Computed values

- five-coordinate site of FeF3(01-12), reaction FeCl2* + F* → Fe vacancy + FeFCl2(g) at a top Fe atom (originally bonded to 5 F), 1.33 nm^2 surface supercell: HSE06-D3(BJ)//r²SCAN+rVV10 (remark: not checked against measurements; a state may be metastable) desorption energy (E_des) of the etch product 3.40 eV
- non-polar orthorhombic (Pbcn) Hf0.5Zr0.5O2 with Ba on 6.25% of the cation sites and W on 6.25% of the cation sites, stress-free, one quasi-random Hf14Zr14Ba2W2O64 cell: HSE06 on r²SCAN+rVV10 geometries (remark: not checked against measurements) highest occupied energy level vs. that of the polar Pca2_1 polymorph, aligned on the anions -0.21 eV, anion-aligned conduction band edge, with the polar Pca21 phase's conduction band edge as zero 0.18 eV